1. InLaSr2 [P4mm]: r²SCAN permittivity at 633 nm (ε1) -6.8, permittivity at 633 nm (ε2) 12
2. Bi4Pt3 [C2/m]: r²SCAN absorption of a small sphere in water (400 to 700 nm) 16 μm²/μm³, absorption of a small sphere in water (700 to 1350 nm) 3.4 μm²/μm³